Simulation summary

MS-PBEl gives orthorhombic PtFeNi₄ (space group #47) a density of states within about 0.2 eV of the Fermi level of 0.734 states/eV per atom, a spin polarisation near the Fermi level of -53.30 % and a largest spin moment on one atom of 2.981 μB.

vdW-DF2 gives hcp Lu (under uniaxial strain of +1.5% in the [112̄0] direction) a density of states within about 0.2 eV of the Fermi level of 1.786 states/eV per atom, a mean Fermi velocity of 2.839 10⁵ m/s, an energy relative to the unstrained cell of 1.471 meV/atom and a uniaxial stress, positive in tension of 1.087 GPa.

v2-sregTM gives monoclinic Hf₂NbS₅Te (space group #8) (under uniaxial strain of -1.5% in the [100] direction) a density of states within about 0.2 eV of the Fermi level of 0.376 states/eV per atom.

DFT (PBEsol) predicts that orthorhombic MoRuCoSi₃ (space group #25) has a density of states within about 0.2 eV of the Fermi level of 0.473 states/eV per atom.

DFT (PBEsol) predicts that trigonal Zr₂PdMn₃Al₂ (space group #156) has a density of states within about 0.2 eV of the Fermi level of 1.053 states/eV per atom, a spin polarisation near the Fermi level of -28.26 % and a largest spin moment on one atom of 2.925 μB.

SOGGA11 predicts that orthorhombic Zr₃Nb₃Ir₂ (space group #25) has a density of states within about 0.2 eV of the Fermi level of 0.864 states/eV per atom.

WC gives L10 VRh (at 3 GPa) a density of states within about 0.2 eV of the Fermi level of 1.085 states/eV per atom and a mean Fermi velocity of 4.402 10⁵ m/s.

r2SCAN+rVV10 predicts that rhombohedral Y₄SeS₂ (space group #166) has a density of states within about 0.2 eV of the Fermi level of 0.465 states/eV per atom, a shear modulus (Hill average) of 40.44 GPa, a Young's modulus (Hill average) of 103.6 GPa, an elastic constant C11 of 141.5 GPa, an elastic constant C12 of 31.63 GPa and an elastic constant C13 of 58.44 GPa.

hybrid DFT (HSE06) gives orthorhombic ordered InP₀.₂Sb₀.₈ (space group #65) (at 3 GPa) a density of states within about 0.2 eV of the Fermi level of 0.369 states/eV per atom.

DFT (r2SCAN) predicts that monoclinic TaHf₂S₂Se₄ (space group #8) has a density of states within about 0.2 eV of the Fermi level of 0.402 states/eV per atom.

hybrid DFT (HSE06) predicts that orthorhombic LaSn (space group #63) (shear strain of +3% between the [100] and [010] directions) has a density of states within about 0.2 eV of the Fermi level of 0.589 states/eV per atom and a mean Fermi velocity of 4.216 10⁵ m/s.

LDA (VWN) gives 3R-NbS₂ a density of states within about 0.2 eV of the Fermi level of 0.942 states/eV per atom and a mean Fermi velocity of 2.285 10⁵ m/s.

DFT (PBEsol) gives tetragonal AgSn₂Sb (space group #123) a density of states within about 0.2 eV of the Fermi level of 0.477 states/eV per atom and a mean Fermi velocity of 10.55 10⁵ m/s.

DFT-LDA gives orthorhombic Ba₂Pd₂Al (space group #43) a density of states within about 0.2 eV of the Fermi level of 0.681 states/eV per atom.

BEEF-vdW predicts that cubic Ca₃ZnO (space group #221) (+2% (110) biaxial strain, out-of-plane dimension fixed) has a density of states within about 0.2 eV of the Fermi level of 0.613 states/eV per atom, an energy relative to the unstrained cell of 5.555 meV/atom and a mean in-plane stress, positive in tension of 1.961 GPa.

WC gives cubic UPb (space group #221) a density of states within about 0.2 eV of the Fermi level of 2.341 states/eV per atom, a mean Fermi velocity of 1.527 10⁵ m/s, a spin polarisation near the Fermi level of 69.05 % and a largest spin moment on one atom of 2.545 μB.